Calculated properties

compound & case & method & remark & dipolar hyperfine coupling constant T of ¹⁸⁹Os (A∥ = A_iso + 2T) [MHz] \\
\hline
wurtzite aluminum nitride & Os_Al, charge -2, spin 3/2, about C3v symmetry, nucleus: Os with 4 N at 2.10 to 2.21 Å, part of the defect and with the most spin & DD-PBE0 on HSE06 geometries & transition-metal guests' couplings missed their lab check; the orbital term is left out, and may be large; the isotropic part lacks core polarization & 10.1 \\